First-principles data

* Ca4PtAuN2 (Amm2): DFT (r2SCAN) density ρ 6.26 g/cc, formation energy with respect to competing phases 109 meV/atom, atomisation energy per atom 4.22 eV/atom, N(EF) 0.30 per eV per atom
* CaO2 (Cmce), nonmagnetic calculation: DFT (r2SCAN) density ρ 3.18 g/cc, atomisation energy per atom 4.72 eV/atom [experiment: CaO2 (I4/mmm): density 3.23 g/cm³]
* Sc2CuHg (Fm-3m): DFT (r2SCAN) density ρ 7.61 g/cc, formation energy with respect to competing phases 28 meV/atom, atomisation energy per atom 3.46 eV/atom, N(EF) 0.68 per eV per atom
* PbSnS3 (Cmce): DFT (r2SCAN) density ρ 4.78 g/cc, formation energy with respect to competing phases 60 meV/atom, atomisation energy per atom 3.50 eV/atom [experiment: PbSnS3 (orthorhombic, Pnma): density 6.01 g/cm³ (calculated from X-ray cell)]
* La2Co3Zn14 (R-3m): DFT (r2SCAN) density ρ 7.64 g/cc, formation energy with respect to competing phases 36 meV/atom, atomisation energy per atom 2.48 eV/atom, N(EF) 0.43 per eV per atom
* TaI4Br (P4/n): r2SCAN+D4 density ρ 5.09 g/cc, formation energy with respect to competing phases 49 meV/atom
* Na3Mg4Zn6 (P6/mmm): DFT (r2SCAN) density ρ 3.70 g/cc, formation energy with respect to competing phases 98 meV/atom, atomisation energy per atom 1.47 eV/atom, N(EF) 0.35 per eV per atom
* NiBC3N3 (Imma): DFT (r2SCAN) density ρ 2.84 g/cc, formation energy with respect to competing phases 536 meV/atom, atomisation energy per atom 5.82 eV/atom, N(EF) 0.07 per eV per atom
* Ac2CuO4 (I4/mmm): DFT (r2SCAN) density ρ 9.47 g/cc, formation energy with respect to competing phases -18 meV/atom, atomisation energy per atom 6.02 eV/atom
* K3Fe2Br2Cl7 (C2): r2SCAN+U+rVV10 density ρ 2.90 g/cc
* Li4(PO4)F (Cc): DFT (r2SCAN) density ρ 2.45 g/cc, formation energy with respect to competing phases 9 meV/atom, atomisation energy per atom 4.89 eV/atom
* filled skutterudite PrRu4P12: DFT (PBE) density ρ 5.72 g/cc, formation energy with respect to competing phases 0 meV/atom, N(EF) 0.27 per eV per atom
* Ba2EuMg3Cu3 (Amm2): DFT (PBE) density ρ 4.66 g/cc, formation energy with respect to competing phases 43 meV/atom, atomisation energy per atom 2.38 eV/atom, N(EF) 0.85 per eV per atom
* Hf3Nb2N6 (P4/mmm): DFT (r2SCAN) density ρ 10.23 g/cc, formation energy with respect to competing phases 179 meV/atom, N(EF) 0.32 per eV per atom
* Rb2TiMoN4 (I-4): DFT (PBE) density ρ 4.05 g/cc, formation energy with respect to competing phases -56 meV/atom, atomisation energy per atom 5.01 eV/atom
* MnZrF6 (P6_3/mmc): r2SCAN+U density ρ 3.08 g/cc, formation energy with respect to competing phases 30 meV/atom [experiment: MnZrF6 (phase not stated): density 3.2 g/cm³ (directly measured density)]
* NaSiBO4 (Pc): DFT (PBE) density ρ 2.69 g/cc, atomisation energy per atom 5.98 eV/atom
* Gd3CuS5 (Cmc2_1): DFT (PBE) density ρ 6.15 g/cc, formation energy with respect to competing phases 40 meV/atom, atomisation energy per atom 5.07 eV/atom, N(EF) 0.03 per eV per atom
* MnTi3N4 (Pm-3m): DFT (r2SCAN) density ρ 5.60 g/cc, formation energy with respect to competing phases -3 meV/atom, atomisation energy per atom 6.16 eV/atom, N(EF) 0.38 per eV per atom
* LaSCl (P2_1/c): DFT (PBE) density ρ 3.92 g/cc, formation energy with respect to competing phases -23 meV/atom, atomisation energy per atom 5.26 eV/atom [experiment: LaSCl (orthorhombic, α-CeSI type, Pbca): density 4.16 g/cm³ (X-ray density, X-ray powder diffraction)]
* CePt2Al3 (P6/mmm): DFT (r2SCAN) density ρ 9.37 g/cc, formation energy with respect to competing phases 56 meV/atom, atomisation energy per atom 5.40 eV/atom, N(EF) 0.60 per eV per atom
* pyrite-type CoPS: DFT (r2SCAN) density ρ 5.13 g/cc, formation energy with respect to competing phases 16 meV/atom, atomisation energy per atom 4.28 eV/atom [experiment: CoPS (pyrite-type derivative): density 5.08 g/cm³ (298 K, tetragonal, X-ray density)]
* Cr2NbN3 (Immm): DFT (r2SCAN) density ρ 6.90 g/cc, formation energy with respect to competing phases 113 meV/atom, atomisation energy per atom 5.54 eV/atom, N(EF) 0.29 per eV per atom
* Co2AlB (Fm-3m): DFT (r2SCAN) density ρ 6.92 g/cc, formation energy with respect to competing phases 359 meV/atom, atomisation energy per atom 4.86 eV/atom, N(EF) 0.30 per eV per atom
* Tl3VF6 (R-3m): r2SCAN+U density ρ 6.68 g/cc, formation energy with respect to competing phases 3 meV/atom
* Sc6Be5Si7 (P-62m), nonmagnetic calculation: DFT (r2SCAN) density ρ 3.09 g/cc, atomisation energy per atom 4.85 eV/atom, N(EF) 0.34 per eV per atom
* Mn2NiPt (Pmmm): DFT (r2SCAN) density ρ 11.30 g/cc, formation energy with respect to competing phases 17 meV/atom, atomisation energy per atom 4.71 eV/atom, N(EF) 0.09 per eV per atom
* SOCl2·H2O (P21): r2SCAN+D4 density ρ 1.91 g/cc
* BaPbAu4S4 (C2): optB86b-vdW density ρ 8.20 g/cc, formation energy with respect to competing phases 20 meV/atom
* Zr3Nb2GaAl3 (P6_3/mcm): DFT (PBEsol) density ρ 6.22 g/cc, N(EF) 0.72 per eV per atom
* ThCr2Si2-type BaCu2S2: DFT (r2SCAN) density ρ 5.71 g/cc, formation energy with respect to competing phases 12 meV/atom, atomisation energy per atom 4.26 eV/atom
* AgAuF4 (I4/mcm): vdW-DF3-opt2 density ρ 7.11 g/cc, formation energy with respect to competing phases -69 meV/atom